DFT results

[r2SCAN on r2SCAN+rVV10 geometries] hydroxylated monoclinic ZrO2(-111), with 4.5 bridging OH per nm², C atom (in C6H18N3O3Zr; bonded to 2 H, N and O) of the adsorbed product of the step O-Zr(NMe2)3* + O3 → O-Zr(NMe2)2(NMeCH2-OOOH)* (earlier: Zr(NMe2)4 binds at O-H and loses NMe2 as HNMe2), coverage 0.75 per nm² (remark: the product may have lower forms): Bader charge of C (ground state) = 0.80 e, Bader charge of C (with the core hole, counting its charge) = -0.29 e, adsorbate's gain of Bader electrons with the core hole (which overstates the charge transfer) = 0.17
[DFT-r2SCAN] cubic boron nitride, carbon-for-nitrogen substitution neighboring an oxygen-for-nitrogen substitution (CN–ON), charge 0, atom: C with 4 B at 1.52 to 1.57 Å, part of the defect: Bader charge of C (ground state) = -2.49 e
[r2SCAN on r2SCAN+rVV10 geometries] clean TiN(100), C atom (bonded to H and 2 C, and to Ti of the surface) of intact adsorbed (benzene)(1,3-cyclohexadiene)ruthenium, coverage 0.86 × 10¹⁴ cm⁻² (remark: partly dissociated, with a bond stretched by over 18%): Bader charge of C (ground state) = -0.15 e, Bader charge of C (with the core hole, counting its charge) = -1.32 e, adsorbate's gain of Bader electrons with the core hole (which overstates the charge transfer) = 0.84
[r2SCAN on r2SCAN+rVV10 geometries] dried amorphous SiO2, with strained, exposed Si and 1.4 free OH per nm², C atom (bonded to H, O and C) of intact adsorbed MeCHO, coverage 0.69 per nm² (remark: one small patch, and a learned potential made the glass; the surface is metastable, as it has a lower form; at best metastable, as a reacted form is lower; less sure, as electrons probably drifted into a level that the hole pulls down): Bader charge of C (with the core hole, counting its charge) = -0.11 e, adsorbate's gain of Bader electrons with the core hole (which overstates the charge transfer) = 0.61
[r2SCAN on r2SCAN+rVV10 geometries] clean Mo(110), C atom (in CH3O; bonded to 3 H and O) of reacted MeOH (split into CH3O (on Mo) and H (on Mo)), coverage 0.89 × 10¹⁴ cm⁻² (remark: other products may be lower): Bader charge of C (ground state) = 0.40 e, Bader charge of C (with the core hole, counting its charge) = -0.64 e, adsorbate's gain of Bader electrons with the core hole (which overstates the charge transfer) = 0.45
[r2SCAN on r2SCAN+rVV10 geometries] amorphous Si3N4 with 4.3 NH2 and 4.3 NH per nm², C atom (in C5HF6O2, which has no bond to the surface; bonded to H and 2 C) of reacted hexafluoroacetylacetone (enol) (split into C5HF6O2 (with no bond to the surface) and H (on N)), coverage 0.86 per nm² (remark: one small patch, and a learned potential made the glass; the surface is metastable, as it has a lower form; other products may be lower): Bader charge of C (ground state) = 0.01 e, Bader charge of C (with the core hole, counting its charge) = -1.22 e, adsorbate's gain of Bader electrons with the core hole (which overstates the charge transfer) = 0.09
[DFT-r2SCAN] beta-gallium oxide, carbon interstitial defect (C_i), charge 0, on the O site with 3 Ga at 1.84 to 1.94 Å, atom: C with 1 O at 1.26 Å and 2 Ga at 1.94 to 1.97 Å, part of the defect: Bader charge of C (ground state) = 0.23 e
[r2SCAN on r2SCAN+rVV10 geometries] OH-terminated m-HfO2(001) (7.6 bridging OH nm⁻²), C atom (in C9H24HfN3; bonded to 3 H and C; one of 3 alike) of the adsorbed product of the step O-H* + Hf(NEtMe)4 → O-Hf(NEtMe)3* + HNEtMe, coverage 0.95 × 10¹⁴ cm⁻² (remark: the product may have lower forms): Bader charge of C (ground state) = 0.04 e, Bader charge of C (with the core hole, counting its charge) = -1.12 e, adsorbate's gain of Bader electrons with the core hole (which overstates the charge transfer) = 0.15, range of the initial-state C 1s shifts over the like atoms (highest less lowest) = 0.29 eV
[DFT-r2SCAN] α-alumina (space group R-3c), carbon-for-oxygen substitution neighboring a silicon-for-aluminum substitution (CO–SiAl), charge -1, atom: C with 1 Si at 1.72 Å and 3 Al at 1.86 to 1.93 Å, part of the defect: Bader charge of C (ground state) = -2.78 e
[r2SCAN on r2SCAN+rVV10 geometries] bare, unpassivated (001) surface of the C54 polymorph of TiSi2, C atom (in C8H24N4Ta; bonded to 3 H and N; one of 7 alike) of reacted Ta(NMe2)5 (split into C8H24N4Ta (on Si and Ti) and C2H6N (on Ti)), coverage 0.64 × 10¹⁴ cm⁻² (remark: the thin slab distorts; the surface is metastable, as it has a lower form; other products may be lower): Bader charge of C (ground state) = 0.35 e, Bader charge of C (with the core hole, counting its charge) = -0.77 e, adsorbate's gain of Bader electrons with the core hole (which overstates the charge transfer) = 0.57, range of the initial-state C 1s shifts over the like atoms (highest less lowest) = 0.66 eV
[r2SCAN on r2SCAN+rVV10 geometries] (OH + H)/Si(100)-(2×1) (one pair per dimer, all OH on one side of the row), C atom (in a molecule with no bond to the surface; bonded to 3 H and N; one of 2 alike) of intact adsorbed SiMe3(NMe2), coverage 0.85 × 10¹⁴ cm⁻²: Bader charge of C (ground state) = 0.32 e, Bader charge of C (with the core hole, counting its charge) = -0.78 e, adsorbate's gain of Bader electrons with the core hole (which overstates the charge transfer) = 0.08, range of the initial-state C 1s shifts over the like atoms (highest less lowest) = 0.21 eV
[r2SCAN on r2SCAN+rVV10 geometries] clean RuAl(110), C atom (in C4H4S; bonded to H and 2 C, and to Al and Ru of the surface) of reacted thiophene (rearranged), coverage 1.00 × 10¹⁴ cm⁻² (remark: other products may be lower): Bader charge of C (ground state) = -0.39 e, Bader charge of C (with the core hole, counting its charge) = -1.20 e, adsorbate's gain of Bader electrons with the core hole (which overstates the charge transfer) = 0.86
[r2SCAN on r2SCAN+rVV10 geometries] Ir(111), with a quarter layer of O in fcc hollows (2×2), C atom (bonded to 3 H and N; C-N 1.40 Å; one of 2 alike) of intact adsorbed SiMe2(NMe2)2, coverage 0.98 per nm²: Bader charge of C (ground state) = 0.43 e, Bader charge of C (with the core hole, counting its charge) = -0.71 e, adsorbate's gain of Bader electrons with the core hole (which overstates the charge transfer) = 0.57
[r2SCAN on r2SCAN+rVV10 geometries] Si0.5Ge0.5(100)-(2×1), with one H on each dimer atom, C atom (in C6H18N3Zr; bonded to 3 H and N; one of 6 alike) of the adsorbed product of the step Si-H* + Zr(NMe2)4 → Si-Zr(NMe2)3* + HNMe2, coverage 0.82 per nm² (remark: one random arrangement of the alloy; the product may have lower forms): Bader charge of C (ground state) = 0.41 e, Bader charge of C (with the core hole, counting its charge) = -0.76 e, adsorbate's gain of Bader electrons with the core hole (which overstates the charge transfer) = 0.16, range of the initial-state C 1s shifts over the like atoms (highest less lowest) = 0.25 eV
[DFT-r2SCAN] 4H-SiC (space group P63mc), vacancy of C next to a vacancy of C, 4H polytype, charge -2, on the C site with 4 Si at 1.89 Å (remark: the vacancy's electrons may be shared out unevenly): Bader charge of C (mean over 2 atoms 2.6 Å from the defect's centre, the higher in value of 2 sorts there) = -2.58 e, Bader charge of C (one atom 2.8 Å from the defect's centre) = -2.78 e, Bader charge of Si (one atom 3.2 Å from the defect's centre) = 1.77 e, Bader charge of Si (one atom 3.3 Å from the defect's centre) = 1.74 e, Bader charge of C (mean over 2 atoms 3.4 Å from the defect's centre) = -2.67 e, Bader charge of C (one atom 3.5 Å from the defect's centre) = -2.75 e
[r2SCAN on r2SCAN+rVV10 geometries] clean Co(0001), C atom (in CH3Al; bonded to 3 H and Al) of reacted AlMe3 (split into CH3Al (on Co) and 2 × CH3 (on Co)), coverage 1.19 × 10¹⁴ cm⁻² (remark: other products may be lower): Bader charge of C (ground state) = -0.75 e